DFT results

AlBNP (space group P6̄m2, #187), uniaxial strain ∥ [112̄0]: +3%
functional: PBE+D3(BJ)
strain energy: 14.41 meV atom⁻¹
tension-positive uniaxial stress: 10.85 GPa

Ba3HfF10 (space group Pmmm)
functional: DFT-LDA
calculated minimum direct band gap: 5.214 eV

BiAlAg₂Co₂ (space group P3m1, #156)
functional: GGA-PBE
density of states within about 0.2 eV of the Fermi energy: 1.168 states/eV per atom
spin polarisation of the electronic states near the Fermi level: -65.37 %
maximum spin magnetic moment on a single atom: 1.416 μB

PbMgS2 (space group R-3m)
functional: MACE-MPA-0 (machine-learned potential)
incompressibility: 60 GPa